Computed values

Al2TeSe [Ima2]
functional: PBEsol
ρ: 4.463 g/cm³
mean nearest-neighbor separation: 2.647 Å
lattice parameter a: 6.257 Å
length of lattice vector b: 7.881 Å
unit cell dimension c: 7.863 Å
average distance from the Al site to its first coordination shell: 3.050 Å

intermetallic PdAu2CuIn2 [P3m1, #156]
functional: LDA
remark: doubtful: it includes the strain energy of another functional's geometry
E_form: -0.19 eV atom⁻¹

MgLuNi2P2 [P-3m1], on the lattice of MgLaNi2P2
functional: HSE12s
calculated band gap Eg: 0.00 eV

intermetallic CoPt5Zn4 [P4/mmm, #123]
functional: PBEsol
bulk elastic modulus: 212 GPa

CrPt6Cu [I4/mmm]
functional: BEEF-vdW
magnetization M: 0.29 μB per atom

UReB3 [P63/mmc], +3.6% biaxial strain in the (0001) plane, other dimensions held
functional: mBEEF
density of states within about 0.2 eV of the Fermi energy: 0.841 states/eV per atom
total energy per atom referenced to zero strain: 59.87 meV per atom
half-trace of the in-plane stress tensor (compression negative): 22.30 GPa

zinc cobalt aluminum oxide ZnCoAl4O8 [F-43m, #216]
functional: r2SCAN
magnetization M: 0.21 μB per atom

Ti3MoSi4C8 [R3m, #160], at a pressure of 3 GPa
functional: r2SCAN
lattice parameter a: 3.147 Å
unit cell dimension c: 64.41 Å
ρ: 4.039 g/cm³
mean nearest-neighbor separation: 1.924 Å
shortest Si–neighbor distance in the first coordination shell: 1.872 Å
d_max from Si to its first coordination shell: 1.940 Å